DFT results

Sr3Mg2Sn9 (Immm) by r2SCAN → Sr 4d projected DOS at the Fermi level (states/eV per Sr atom) 0.29, Sn 5s projected DOS at the Fermi level (states/eV per Sn atom) 0.081, Sn 5p projected DOS at the Fermi level (states/eV per Sn atom) 0.39
Ba2NiSb2 (No. 12) by r2SCAN+rVV10 → absorption cross section per unit volume of a small sphere in water from 400 to 700 nm 18 μm²/μm³, absorption cross section per unit volume of a small sphere in water from 700 to 1350 nm 6.3 μm²/μm³
Y2MgCu2 (No. 15) by r2SCAN → formation enthalpy -0.2 eV per atom
TlPbAlF6 (No. 74) by r2SCAN + spin-orbit coupling → hole-band spin splitting 0.00 meV, VB spin-splitting coefficient α 0.00 eV Å, spin splitting Δ_CB 0.00 meV, spin-splitting strength α in the conduction band 0.00 eV Å
Ta5NbSb2 (No. 115) by r2SCAN → calculated band gap with SOC 0.00 eV
Pt3Ag3Au (No. 176) by r2SCAN → CIELAB lightness L* 83, a* value 1, CIELAB b* 6, CIE 1976 a,b chroma 6
CaPt4Ga2Al (No. 166) by r2SCAN → spectral extent of optical hyperbolicity 0.00 eV, absorptive part ε_2 of the interband dielectric function averaged from 800 to 2500 nm 34
C20H26N4O6S2 (No. 2) by r2SCAN+rVV10 → hole mass along an axis tilted 6° from [110] 4.8 mₑ, hole mass along an axis tilted 11° from [1−10] 10 mₑ
CsTl2NpI8 (No. 2) by r2SCAN+U → neptunium 5f occupation number per atom 3.9, E_F-referenced center of mass of the occupied Np 5f partial DOS -2.41 eV, iodine 5p occupation number per atom 5.2, E_F-referenced center of mass of the occupied I 5p partial DOS -2.19 eV
Ca2Ni3 (Cmce) by r2SCAN → NN Ni–Ni separation 2.38 Å, first-neighbor distance r(Ca–Ni) 2.90 Å
RbMgAlH6 (No. 74) by r2SCAN → principal component of the electric field gradient at the rubidium site 0.74 ×10²¹ V/m², (V_xx − V_yy)/V_zz at the Rb site 0.36, Rb quadrupolar coupling magnitude 2.40 MHz, position of the highest-frequency peak in the rubidium NQR spectrum 1.22 MHz, principal component of the electric field gradient at the magnesium site -1.10 ×10²¹ V/m², (V_xx − V_yy)/V_zz at the Mg site 0.41
Sr3Nb2O7 (No. 139) by r2SCAN → reflectivity at 450 nm 4 %, reflectivity at 550 nm 3 %, reflectivity at 633 nm 32 %, reflectivity at 650 nm 49 %
YSe3O9 (Cc) by r2SCAN → formation enthalpy -1.2 eV per atom
Tl2SeO4 (Pnma) by r2SCAN → elastic stiffness constant C11 36.8 GPa, elastic stiffness constant C12 18.4 GPa, elastic stiffness constant C13 15.7 GPa, elastic stiffness constant C22 42.9 GPa, elastic stiffness constant C23 24.9 GPa, elastic stiffness constant C33 28.4 GPa
Ag2(SH)Cl (P4mm) by r2SCAN+rVV10 → E(VB) − E(VB−1) 0.00 eV
AgAu3Sn2 (No. 63) by r2SCAN → DOS at the Fermi level 0.34 per eV per atom
CuGaBr4 (No. 112) by HSE06 → calculated minimum direct energy gap 3.31 eV, calculated band gap with SOC 3.30 eV
CsMo3O8 (No. 164) by r2SCAN+U → cesium 5p occupation number per atom 6.0, barycentre of the filled part of the Cs 5p band referenced to the valence band edge E_v -7.32 eV, molybdenum 4d occupation number per atom 3.6, barycentre of the filled part of the Mo 4d band referenced to the valence band edge E_v -4.55 eV, oxygen 2p occupation number per atom 4.8, barycentre of the filled part of the O 2p band referenced to the valence band edge E_v -3.73 eV
SnBS3 (No. 14) by r2SCAN+rVV10 → ratio of bulk to shear moduli (K/G) 1.70, longitudinal sound velocity 3.39 km/s, shear sound velocity 1.95 km/s, average speed of sound 2.16 km/s, Θ_D 233 K, minimal lattice thermal conductivity (k_min) 0.53 W m-1 K-1
Sr2CeHgS5 (Cmc21) by r2SCAN+rVV10 → cerium 5d occupation number per atom 2.2, cerium 4f occupation number per atom 1.0, barycentre of the filled part of the Ce 4f band referenced to the valence band edge E_v -1.20 eV, mercury 5d occupation number per atom 9.9, barycentre of the filled part of the Hg 5d band referenced to the valence band edge E_v -6.44 eV, sulfur 3p occupation number per atom 4.9
SrLaCuSeS2 (Cmcm) by r2SCAN+rVV10 (remark: elastically unstable) → elastic stiffness constant C44 -7.6 GPa, elastic stiffness constant C55 31.7 GPa, elastic stiffness constant C66 37.8 GPa
Mg2RhIr5B2 (P4/mbm) by r2SCAN → rhodium 4d occupation number per atom 8.1, E_F-referenced center of mass of the occupied Rh 4d partial DOS -3.17 eV, iridium 5d occupation number per atom 8.0, E_F-referenced center of mass of the occupied Ir 5d partial DOS -3.42 eV, boron 2p occupation number per atom 2.6, E_F-referenced center of mass of the occupied B 2p partial DOS -5.55 eV
YAl6 (P4/nbm) by r2SCAN → ε_2^inter(3 eV) 22, ε_2^inter(5 eV) 4.1
Pd4Cu3As (No. 139) by r2SCAN → palladium 4d occupation number per atom 9.4, E_F-referenced center of mass of the occupied Pd 4d partial DOS -3.25 eV, copper 3d occupation number per atom 9.8, E_F-referenced center of mass of the occupied Cu 3d partial DOS -2.40 eV, arsenic 4s occupation number per atom 1.7, E_F-referenced center of mass of the occupied As 4s partial DOS -12.01 eV